- h-BN-type magnesium oxide (0001) surface, 6.3 Å film: r2SCAN meta-GGA electron affinity 1.94 eV; vs expt.: MgO (Fm-3m): electron affinity 1 eV